With r2SCAN+D3(BJ)-ATM, we obtain for Al substituting for In in InGa5S6 in P3m1 (1 in 4) an energy of substitution of -1.02 eV.
With rVV10, we obtain for a 2D sheet of H3CdSI3 in P1 (4L) (remark: doubtful) an ionization energy of 4.36 eV.
With PBEsol+DMFT, we obtain for a (001) slab of Ni4YP2 in P42/mnm (film 3.6 angstroms in thickness) a long-time d-shell moment in the paramagnet (maximum over sites) of 0.139 μ_B, a largest instantaneous d-electron local moment of 0.996 μ_B and a m*/m_band of 1.518.
Calculations on B substituting for N (site 1 of 2) in IrN2 in P21/c (1 in 24) with PET-MAD-S 1.6 (machine-learned potential) yield an energy of substitution of -0.40 eV.
Calculations on a neutral vacant I site (Vac_I) (site 1 of 2) in ScNa2KI6 in R3 (30-atom host supercell, chemical potentials taken from the elemental phases) with r2SCAN+D3(BJ) (remark: doubtful: it includes the strain energy of another functional's geometry) yield a formation energy of 3.20 eV.
With BEEF-vdW, we obtain for a (10-10) slab of Ni3Mg2P in P63/mmc (film 12.7 angstroms in thickness) a density of electronic states g(E) within roughly 0.2 eV on either side of the Fermi level of 0.590 states/eV per atom.
With r2SCAN+D3(BJ), we obtain for Te substituting for Br (Te_Br) in WCl3Br in C2/m (1 in every 6 substituted) (remark: doubtful) a cell spin magnetic moment of 1 μ_B.
Calculations on Sb substituting for Y (Sb_Y) in YB6 (yttrium hexaboride) in Pm-3m (1 in every 8 substituted) with r2SCAN+rVV10 yield a density of electronic states g(E) within roughly 0.4 eV on either side of the Fermi level of 0.188 states/eV per atom.
With r²SCAN, we obtain for a neutral Cu vacancy (6-fold site) in Zr2Cu2P3 in P-1 (28-atom cell, from the pure elements) a formation energy of 0.30 eV.
With DFT-LDA, we obtain for Bi3Y8SbTe4 in R-3m a density of electronic states g(E) within roughly 0.4 eV on either side of the Fermi level of 0.423 states/eV per atom.
Calculations on Te substituting for Se (Te_Se) (site 2 of 2) in ordered HgS0.25Se0.75 in Pmn21 (1 in every 12 substituted) with M08-SO (remark: doubtful: the k-mesh, or the interpolation on it, may be too coarse) yield a calculated largest spacing between adjacent energy levels near the Fermi level of 2.076 eV and a calculated energy separation between the highest filled and lowest empty states of 2.076 eV.
With r²SCAN, we obtain for Pd substituting for Mn in L12 MnPt3 in Pm-3m (1 in 8) a density of electronic states g(E) within roughly 0.4 eV on either side of the Fermi level of 0.797 states/eV per atom, a spin polarization ratio near the Fermi energy of 5.05 %, a cell spin magnetic moment of 31.52 μ_B and a maximum atom-resolved spin moment of 4.171 μ_B.
With r²SCAN, we obtain for a (100) slab of Nb5HfC4 in C2/m (film 13.2 angstroms in thickness) a mean distance to the closest neighbouring atom of 2.168 Å, a height difference between the highest and lowest nuclei in the film of 11.37 Å and a shortest interatomic distance d_min of 2.096 Å.
With r2SCAN+SOC, we obtain for a (100) slab of GaPt2Sc2 in Immm (film 4.2 angstroms in thickness) (remark: doubtful: it includes the strain energy of another functional's geometry) a specific surface energy of 1.59 J m⁻².
With r2SCAN+rVV10, we obtain for Co4BC in Fdd2 (remark: doubtful: the cell's symmetry or starting geometry may have kept it from a lower structure) a formation energy of 0.18 eV/atom.
With HSE, we obtain for AlCrIn2O6 in R3 a calculated largest spacing between adjacent energy levels near the Fermi level of 3.504 eV, a calculated energy separation between the highest filled and lowest empty states of 3.504 eV and a maximum atom-resolved spin moment of 2.604 μ_B.
Calculations on the (11-20) surface of FeCo5Pd2 in P3m1 (6.4 Å film) with r²SCAN yield a density of electronic states g(E) within roughly 0.2 eV on either side of the Fermi level of 0.722 states/eV per atom, a spin polarization ratio near the Fermi energy of -54.70 % and a maximum atom-resolved spin moment of 3.260 μ_B.
With HSE, we obtain for a (11-20) film of VGaO2 (about 8 Å thick (on the ordered crystal's own axes)) a density of electronic states g(E) within roughly 0.2 eV on either side of the Fermi level of 0.192 states/eV per atom.
With r²SCAN, we obtain for a neutral vacant Pd site (Vac_Pd) (site 2 of 3) in Pd3RhCa4 in P4/mmm (cell size N_atoms = 32) an average displacement of first-nearest-neighbor atoms away from the defect site of -0.008 Å and a greatest distance moved by any host atom of 0.029 Å.
Calculations on YLaS2 in R-3m with HSE yield a density of electronic states g(E) within roughly 0.4 eV on either side of the Fermi level of 0.396 states/eV per atom.
With r²SCAN, we obtain for a neutral vacant N site (Vac_N) (site 1 of 2) in Al2Hf8C3N3 in P-3m1 (cell size N_atoms = 48) a density of electronic states g(E) within roughly 0.4 eV on either side of the Fermi level of 0.286 states/eV per atom.
Calculations on a thin (110)-oriented layer of Pd2RuHf3 (ca. 9 Å thick, outermost palladium exchanged for copper) with HSE yield a density of electronic states g(E) within roughly 0.2 eV on either side of the Fermi level of 0.611 states/eV per atom.
With r²SCAN, we obtain for a neutral Hf-on-In antisite (next to 4 Hf, 2 In and 6 Ti) in Hf2Ti4In3 in C2/m (27-atom cell) a density of electronic states g(E) within roughly 0.4 eV on either side of the Fermi level of 0.943 states/eV per atom.
Calculations on a neutral N vacancy (next to 3 Al and 1 Y) in YGaAl6N8 in P-42m (32-atom cell) with GGA-PBEsol (remark: doubtful: the moment doesn't fit the electron count, so bands are partly filled on this k-mesh) yield a calculated largest spacing between adjacent energy levels near the Fermi level of 1.061 eV and a calculated energy separation between the highest filled and lowest empty states of 0.000 eV.
With HSE, we obtain for Pt2PdCdO6 in Cmmm a calculated largest spacing between adjacent energy levels near the Fermi level of 2.024 eV and a calculated energy separation between the highest filled and lowest empty states of 2.024 eV.
Calculations on the (10-11) surface of AgCu8 in R-3 (7.6 Å film) with SevenNet-l3i5 (machine-learned potential) yield a specific surface energy of 1.57 J m⁻².
Calculations on a (11-20) slab of Al2AgPtTi2 in P-6m2 (film 8.8 angstroms in thickness) with GGA-PBEsol yield a density of electronic states g(E) within roughly 0.2 eV on either side of the Fermi level of 0.932 states/eV per atom.
With HISS, we obtain for the (010) surface of Pb2Sn2SeTe3 in C2/m (4.4 Å film) a calculated Eg of 1.53 eV.
With r²SCAN, we obtain for a thin (11-20)-oriented layer of Al2La2Se (film thickness ~9 Å, plane indexed on the ordered lattice, Y replacing the outermost La atoms) a calculated Eg of 0.00 eV.
Calculations on OsTlOCl4 in C2/m with mBEEF (remark: doubtful: it includes the strain energy of another functional's geometry) yield a formation energy of -0.79 eV/atom.
Calculations on a (10-10) slab of Ga2Cu3Pd4 in P-3m1 (film 14.5 angstroms in thickness) with r²SCAN yield a mean distance to the closest neighbouring atom of 2.507 Å, a height difference between the highest and lowest nuclei in the film of 13.20 Å and a shortest interatomic distance d_min of 2.384 Å.
With GGA-PBEsol, we obtain for S substituting for O (next to 4 Eu) in Eu2Sn2O7 in Fd-3m (1 in 28) a lattice parameter a of 10.58 Å, a mean dopant-site bond length (CN = 4) of 2.482 Å and a per-atom volume change ΔV/V0 of 2.572 %.